Computed values

[HSE06] orthorhombic Si2N2O in Cmc21, F_O–V_N pair, charge -1, spin 1/2, about C1 symmetry, nucleus: Si with 1 F at 1.68 Å, 2 N at 1.82 Å and 1 Si at 2.51 Å, with the most spin (remark: the isotropic part lacks core polarization): ²⁹Si A-tensor principal component of least magnitude = -226 MHz, ²⁹Si hyperfine parameter A2 (principal values ordered by magnitude) = -236 MHz, ²⁹Si HF tensor principal value Aii (largest in magnitude) = -318 MHz
[HSE06] diamond cubic Si, Co_i, charge +1, spin 1, about Td symmetry, nucleus: Si with 4 Si at 2.35 to 2.36 Å, 4.73 Å from the atom with the most spin, mean of 4 alike (remark: the isotropic part lacks core polarization): ²⁹Si A-tensor principal component of least magnitude = 0.16 MHz, ²⁹Si hyperfine parameter A2 (principal values ordered by magnitude) = 0.62 MHz, ²⁹Si HF tensor principal value Aii (largest in magnitude) = 0.62 MHz
[HSE06] alpha-quartz SiO2 in P3221, C_i, charge -1, spin 1/2, about C1 symmetry, nucleus: Si with 3 O at 1.62 to 1.63 Å and 1 C at 1.81 Å, 1.81 Å from the atom with the most spin, mean of 2 alike (remark: the isotropic part lacks core polarization): ²⁹Si A-tensor principal component of least magnitude = 37.6 MHz, ²⁹Si hyperfine parameter A2 (principal values ordered by magnitude) = 46.1 MHz, ²⁹Si HF tensor principal value Aii (largest in magnitude) = 47.6 MHz
[HSE06] β-Si3N4 in P63/m, interstitial H next to interstitial H, charge -1, spin 1/2, about Cs symmetry, nucleus: Si with 4 N at 1.71 to 1.74 Å, 5.58 Å from the atom with the most spin (remark: this charge is never the stable one; the isotropic part lacks core polarization): ²⁹Si A-tensor principal component of least magnitude = -10.6 MHz, ²⁹Si hyperfine parameter A2 (principal values ordered by magnitude) = -10.6 MHz, ²⁹Si HF tensor principal value Aii (largest in magnitude) = -12.4 MHz
[HSE06] 4H-SiC, N_C–F_i pair, 4H polytype, charge +1, spin 1/2, on the quasi-cubic site of C, about Cs symmetry, nucleus: Si with 1 N at 1.79 Å and 3 C at 1.86 to 1.88 Å, 1.79 Å from the atom with the most spin, mean of 2 alike (remark: this charge is never the stable one; the isotropic part lacks core polarization): ²⁹Si A-tensor principal component of least magnitude = 9.77 MHz, ²⁹Si hyperfine parameter A2 (principal values ordered by magnitude) = 11.8 MHz, ²⁹Si HF tensor principal value Aii (largest in magnitude) = 13.5 MHz